DFT results

* PtNi3Si4 [R3], pressurized to 3 GPa: DFT (LDA) lattice constant a 6.442 angstrom, lattice constant c 7.790 angstrom, mass density 8.604 g/cm³, average nearest-neighbor distance 2.336 angstrom, minimum first-shell distance around Ni 2.313 angstrom, distance from nickel to the furthest atom in its first coordination sphere 2.888 angstrom
* MgMnSe2 [Cm], +1% biaxial strain in the (001) plane: DFT-PBE magnetic moment 1.25 μB per atom
* Cd4HgSe5 [Cm]: SCAN (remark: doubtful: it includes the strain energy of another functional's geometry) formation enthalpy -0.59 eV atom⁻¹
* ordered Mg0.5Zn0.5O [R-3m], (0001) in-plane biaxial strain of -1.2%: optB88-vdW volume per atom 9.7 Å³ per atom